Calculated properties

Q: What does PBEsol on HSE06 geometries give for Ca on Al's site next to Ca on Al's site in wurtzite AlN (P63mc) (charge 0, spin 1, about C1 symmetry, nucleus: Al with 4 N at 1.84 to 1.89 Å, 1.84 Å from the atom with the most spin, mean of 2 alike)?
A: The ²⁷Al nuclear quadrupole coupling constant (NQCC) is 3.76 MHz and the site spin magnetisation (Voronoi-cell integration) is 0.000 electrons.